Calculated properties

## a free-standing (001) film of 6 cation layers cut from polar orthorhombic (Pca21) HfO2, polar axis c, 1×2 cell, with 2 × (OH⁻ added on the positive face and H⁺ added on the negative face) per 52 Å² cell
HSE06 on r2SCAN+rVV10 geometries results
remark: this method missed its lab check; sensitive to the arrangement of H; the k-mesh can miss a band edge
bulk-referenced ionization potential of the positively polarized surface: 7.63 eV
ionization energy from the bulk VBM at the negative polar surface: 6.46 eV

## isolated slab with 2 metal-atom layers built from bulk P21/c Hf<sub>0.5</sub>Zr<sub>0.5</sub>O<sub>2</sub> in the (111) orientation, Hf/Zr in alternate layers, double-sided adsorption, 4 H<sub>2</sub>O per side, cell area 49 Å²
one-shot HSE06 on r2SCAN+rVV10 orbitals and geometries results
remark: this method missed its lab check; sensitive to the arrangement of H; the k-mesh can miss a band edge
depth of the bulk valence band maximum below the higher of the two surface vacuum levels: 7.24 eV
ionization energy from the bulk VBM at the surface with the lower vacuum level: 7.08 eV

## Pca2_1 ZrO<sub>2</sub> (001) slab in vacuum (6 cation layers), polar direction c, strained +1.5% along both in-plane directions, compensating ions added per 27 Å² cell: 1 OH⁻ on the positive side, 1 H⁺ on the negative side
one-shot HSE06 on r2SCAN+rVV10 orbitals and geometries results
remark: not checked against measurements; sensitive to the arrangement of H; the k-mesh can miss a band edge
IP of the P+ surface: 7.36 eV
VBM depth below the vacuum level of the negative polar face: 7.14 eV
χ (P⁺ surface): 2.24 eV
electron affinity E<sub>vac</sub> − E<sub>C</sub> on the side with negative bound polarization charge: 2.03 eV
calculated E<sub>gap</sub> (counting any surface states): 5.12 eV